Computed values

crystal  case  theory  remark  energy of the transition state relative to the neutral site alone and NH3 in the gas [eV]
V_O near the SiO2/4H-SiC interface, polar (0001) and (000-1) faces  3.5 Å into the amorphous SiO2 from interface 1, the Si face, (0001), of 4H-SiC against SiO2, total charge 0, reaction: Si-Si + NH3 → Si-NH2 + H-Si  r²SCAN+rVV10  one path at one site in one model; the bonds that change differ from those named; more than one step, with one saddle converged; not checked against measurements  2.86
a regular Si-Si bond near the interface of SiO2 on relaxed Si0.25Ge0.75(001)  0.7 Å into the Si0.25Ge0.75 from interface 2, total charge 0, reaction: Si-Si + NH3 → Si-NH2 + H-Si  HSE06  one path at one site in one model; an end point may not be fully relaxed; more than one step, with one saddle converged; not checked against measurements  2.70